At the HSE06 on r²SCAN geometries level, an In atom (bonded to 6 O; 3.84 Å from the defect) at interstitial H (charge +1; as a hydroxyl; nearest metals In at 2.6 Å, In at 2.7 Å, In at 2.7 Å, Ga at 2.9 Å and In at 3.0 Å) in a-In–Ga–Zn–O with cation ratio In:Ga:Zn = 10:1:1 (remark: such values missed their lab check, which had only other elements; a learned potential made the glass) shows a QCC C_Q for In-115 of 134 MHz.

According to r²SCAN on r²SCAN+rVV10 geometries, a C atom (bonded to H, 2 C and Ru; one of 4 alike) of intact adsorbed tricarbonyl(1,3-cyclohexadiene)ruthenium on clean Cu(111) (areal coverage of 1.14 per square nanometer) (remark: at best metastable, as a reacted form is lower; a charge-transfer final state, so the main line may lie higher) has a C Bader charge (core-hole state, incl. hole charge) of -1.09 e and a core-hole-induced increase in the adsorbate's Bader electron count (overestimates CT) of 0.86.

At the B2GP-PLYP-D3(BJ)//ωB97X-D3(BJ) level, gaseous MoOI2 (name: diiodooxomolybdenum) (remark: not checked against measurements) shows an adiabatic ionization potential of 8.28 eV and an AEA of 2.25 eV.

According to transition-state theory on rev-vdW-DF2//r²SCAN+rVV10, the reaction [C2H3O2]* + Hf(OtBu)4 → OtBu* + [C2H3O2]Hf(OtBu)3* (Hf(OtBu)4 = tetrakis(tert-butoxo)hafnium) at a full inhibitor layer of acetic acid (bound by AcOH + OH* → C2H3O2* + H2O; 6.7 per nm²) on amorphous HfO2 with 6.7 OH/nm² (surface cell area 1.19 nm², p = 10 Pa) (remark: not checked against measurements; crowded by its periodic images; from a constrained structure, not a true saddle; one patch of a glass that a learned potential made; other bonds change too; the product can fall back, so it assumes a further step that takes 1 s; with estimated vibrations) has a log10 of the net rate per site in s⁻¹ at 150 °C, ignoring competing reactions of -33.5, a log10 of the net rate per site in s⁻¹ at 250 °C, ignoring competing reactions of -31.2 and a log10 of the net rate per site in s⁻¹ at 350 °C, ignoring competing reactions of -29.6.